Ti2Br3ClI2 in Pm, shear strain of +4.5% between the [001] and [010] directions | HSE06+D3 | mean distance to the nearest neighbour 2.537 Å | shortest distance from I to its first shell of neighbours 2.712 Å | longest distance from I to its first shell of neighbours 2.833 Å
Zn2Rh4TiGe in P4/mmm, +2% biaxial strain in (001), no Poisson relaxation | r2SCAN meta-GGA | mean distance to the nearest neighbour 2.627 Å | shortest distance from Ti to its first shell of neighbours 2.664 Å | longest distance from Ti to its first shell of neighbours 2.664 Å
Hg2CdSTe2 in I-4m2, on the lattice of Hg2ZnSTe2 | DFT (PBEsol) | mean distance to the nearest neighbour 2.636 Å | mean distance from the Cd site to its 4 nearest neighbours 2.731 Å
anhydrous lithium hydroxide in R3m | DFT (PBEsol) (remark: doubtful) | mean distance to the nearest neighbour 1.297 Å
NbCaS3 in Pm-3m, same cell size and shape as SrNbS3 | r2SCAN meta-GGA | mean distance to the nearest neighbour 2.619 Å | mean distance from the Ca site to its 12 nearest neighbours 3.421 Å
WIn6O12 in R-3, +2.4% biaxial strain in (10-10), no Poisson relaxation | HSE06 hybrid DFT | mean distance to the nearest neighbour 2.038 Å | shortest distance from In to its first shell of neighbours 2.089 Å | longest distance from In to its first shell of neighbours 2.338 Å
GaP in R-3m, +3% shear strain between [11-20] and [1-100] | DFT (PBEsol) | mean distance to the nearest neighbour 2.280 Å | shortest distance from P to its first shell of neighbours 2.203 Å | longest distance from P to its first shell of neighbours 2.381 Å
CuIrWTi in Pm, same cell size and shape as TiWNiCu | r2SCAN meta-GGA | mean distance to the nearest neighbour 2.558 Å | mean distance from the Ir site to its first shell of neighbours 2.706 Å
ZnCa in Cmcm, shear strain of +1.2% between the [100] and [010] directions | r2SCAN meta-GGA | mean distance to the nearest neighbour 2.849 Å | shortest distance from Ca to its first shell of neighbours 3.100 Å | longest distance from Ca to its first shell of neighbours 3.294 Å
InPtSi in P4/nmm, under uniaxial strain of +1.5% in the [110] direction, other dimensions fixed | r2SCAN meta-GGA | mean distance to the nearest neighbour 2.593 Å | shortest distance from Si to its first shell of neighbours 2.465 Å | longest distance from Si to its first shell of neighbours 2.465 Å
PbGeSi3 in C2/m, same cell size and shape as SnGeSi3 | r2SCAN meta-GGA | mean distance to the nearest neighbour 2.394 Å | mean distance from the Pb site to its 4 nearest neighbours 2.678 Å
Ca2Ni3 in P-3m1, on the lattice of Sr2Ni3 | DFT (PBEsol) | mean distance to the nearest neighbour 2.464 Å | mean distance from the Ca site to its first shell of neighbours 2.611 Å